| crystal | symmetry | system | theory | result |
|---|---|---|---|---|
| C2SiW | R3m | B_Si, 1 in 7 | GGA-PBE | density of states within about 0.4 eV of the Fermi energy 0.361 states/eV per atom |
| LaTe3 (lanthanum telluride) | Cmcm | isolated sheet, 2 layers | PBE+D3(BJ) | cleavage energy 0.57 J m-2 |